DFT results

Within DFT (PBEsol), Ga2Pd2MgCa (P-3m1, No. 164) (remark: without LO-TO splitting) is found to have a highest Γ-point phonon frequency of 261 1/cm.